{"compound": "SrCu2Ge2", "space_group": "I4/mmm", "system": "neutral Ge vacancy, 25-atom cell, from the pure elements", "method": "PET-OMAD-S (machine-learned potential)", "defect formation energy [eV]": 2.00}
{"compound": "Pd2GeSi", "space_group": "Pmn21", "method": "SevenNet-l3i5 (machine-learned potential)", "bulk modulus [GPa]": 136}
{"compound": "barium strontium titanium oxide (Ba2SrTi3O9)", "space_group": "P-3m1", "method": "DFT (PBEsol)", "remark": "doubtful: it includes the strain energy of another functional's geometry", "energy of formation [eV/atom]": -3.25}
{"compound": "beta-InSe", "system": "Sb_Se, site fraction 1/16", "method": "PBE+D3(BJ)", "substitution energy [eV]": 1.92}
{"compound": "orthorhombic PtSi(001) surface", "space_group": "Pnma", "system": "6.0 Å slab", "method": "WC", "density of states within about 0.2 eV of the Fermi level [states/eV per atom]": 0.531}
{"compound": "LuNbSe4", "space_group": "P-6m2", "system": "under -1% of biaxial strain in the (0001) plane", "method": "vdW-DF-cx", "remark": "doubtful", "density of states within about 0.4 eV of the Fermi level [states/eV per atom]": 0.765}
{"compound": "IrNi2Cu", "space_group": "Pmmm", "method": "DFT (PBE)", "lattice constant a [Å]": 2.613, "lattice constant b [Å]": 3.614, "lattice constant c [Å]": 5.148, "density [g/cm³]": 12.74, "mean distance to the nearest neighbour [Å]": 2.568, "shortest distance between two atoms [Å]": 2.563}
{"compound": "manganese selenide (MnSe)", "space_group": "P6_3/mmc", "system": "(10-10) facet, 9.8 Å slab", "method": "DFT (PBEsol)", "remark": "not the ground state", "surface energy [J/m2]": 0.61}